{"formula": "rhombohedral ZnInGaO4 (IGZO)", "sg": "R3m", "case": "substitutional arsenic impurity at the gallium site (As_Ga), ordered host, 1×10²⁰ defects per cm³ in charge state +2, at 300 K, within the RTA, excluding free-carrier scattering", "xc": "HSE06 (partly with r2SCAN force constants) + T-matrix and Boltzmann transport", "remark": "the same calculation in r2SCAN missed its lab check on dopants that give free carriers; the defect's scattering is probably a little low; the real, disordered material conducts heat much less well", "phonon mean free path (below which 50% of the heat is carried) [nm]": 170}